Formula  Space group  System  Functional  Remark  Reciprocal of the direction-averaged inverse hole effective mass [m₀]
PbFe2TiO6  R3  -  DFT-PBE  doubtful  2.082
CdZn3O4  Cm  -  DFT-r2SCAN  -  0.420
rhombohedral InAlO3  R-3  -  mBJ  -  2.518
GaSBr  -  sheet, on the lattice of CrSBr  PW91  -  0.427